First-principles data

With r2SCAN+U, we obtain for Mo₇Ta₁₆AuO₄₈ (P1̄, #2) a crystallographic density Dx of 8.70 g/cm³ and an energy above the lowest-energy combination of other phases of 179 meV atom⁻¹. With r2SCAN+rVV10, we obtain for ZnAu2SnS4 (I-4) a crystallographic density Dx of 6.59 g/cm³, an energy above the lowest-energy combination of other phases of 164 meV atom⁻¹ and a cohesive energy per atom of 3.43 eV atom⁻¹. With r2SCAN0, we obtain for YBa₃₁O₃₁N (R3m, #160) a crystallographic density Dx of 6.05 g/cm³ and an energy above the lowest-energy combination of other phases of 27 meV atom⁻¹. With r²SCAN, we obtain for TeO₃ (R3̄c, #167) a crystallographic density Dx of 6.36 g/cm³, an energy above the lowest-energy combination of other phases of -58 meV atom⁻¹ and a cohesive energy per atom of 3.63 eV atom⁻¹. Measurements on it find a density of 5.07 g/cm³.